Computed values

- Co2 Fe1 Ge1 (P4/mmm, No. 123), +1.6% biaxial strain in the (001) plane, other dimensions held: DFT-PBEsol orbital magnetic moment μ_L of the most magnetic species 0.070 μB, strain energy 6.799 meV atom⁻¹, mean in-plane normal stress in the tension-positive convention 6.199 GPa